DFT results

cubic cesium hexachlorogermanate (space group Fm$\bar{3}$m) by r2SCAN+rVV10 (remark: doubtful: it includes the strain energy of another functional's geometry) -> energy of formation -1.73 eV per atom [measured: formation enthalpy -1.671 eV/atom (single crystal, 298 K)]
Nb4P2O (space group P-6m2) by r2SCAN meta-GGA -> energy of formation -0.98 eV per atom
tetragonal TaZrCu (space group I4mm) by r2SCAN meta-GGA -> energy of formation 0.05 eV per atom
Ti3Cr2N5 (space group C2/m) by GGA-PBE (remark: doubtful: it includes the strain energy of another functional's geometry) -> energy of formation -1.30 eV per atom
orthorhombic barium carbonate (space group Pnma) by SCAN (remark: doubtful: it includes the strain energy of another functional's geometry) -> energy of formation -2.48 eV per atom [measured: formation enthalpy -291.3 kcal/mol (witherite, single crystal, 298 K)]
monoclinic CoNi$_3$Si$_4$ (space group Pm) by DFT-LDA (remark: doubtful: it includes the strain energy of another functional's geometry) -> energy of formation -0.62 eV per atom
rhombohedral ordered Cd$_{0.5}$Zn$_{0.5}$S (space group R3m) by PET-MAD-S 1.6 (machine-learned potential) -> energy of formation -0.89 eV per atom
Cu4In3GaO8 (space group P-3m1) by MACE-MPA-0 (machine-learned potential) -> energy of formation -1.29 eV per atom
hexagonal InPbSi (space group P6$_3$/mmc) by LAK (remark: doubtful: it includes the strain energy of another functional's geometry) -> energy of formation 0.59 eV per atom
HfZr2GeO8 (space group Amm2) by r2SCAN meta-GGA -> energy of formation -3.19 eV per atom
monoclinic scandium oxide (space group C2/m) by GGA-PBE -> energy of formation -3.44 eV per atom [measured: Sc2O3 (C-type, Ia-3): formation enthalpy -1906 kJ/mol]
monoclinic Zr$_2$TiSnTe$_8$ (space group P2/m) by WC -> energy of formation -0.63 eV per atom